DFT results

CdPbS2 (11-20) surface [R-3m], 6.0 Å thin film by PBE+D3 → theoretical minimum vertical band gap 0.525 eV
Te, (0001) film, about 8 Å thick, with S for the outermost Te by HSE06 → theoretical band gap Eg 0.0 eV
GaZnNi2, slab model of the (110) surface, thickness ≈ 8 Å, Si substituted for the outermost Ga by LDA → electron work function 4.7 eV
t-ZrO2 (100) surface, 5.4 Å thin film by PBE (remark: doubtful: it includes the strain energy of another functional's geometry) → surface formation energy 1.6 J/m² [lab value: ZrO2 (tetragonal, P42/nmc): mean surface energy 0.9 J/m² (powder, nanostructure, surface enthalpy, nanocrystalline, area from XRD crystallite size, oxide melt solution calorimetry)]